We ran r²SCAN+rVV10 with HSE06 band edges on 1L PtS2 in contact with Hf (0001) (remark: the sheet didn't stay whole; this method failed a lab check: a barrier's change between two contacts, against spectra) and found that its barrier height Φ_Bn is 1.90 eV and its barrier height Φ_Bp is 0.755 eV. When tetragonal Sn (110) grown on WC-type MoP (10-11) is calculated with r²SCAN+rVV10, the work of separation is 2.62 J m⁻², the smallest cross-interface atomic separation is 2.81 angstrom and the contact potential difference (CPD) is 0.142 eV.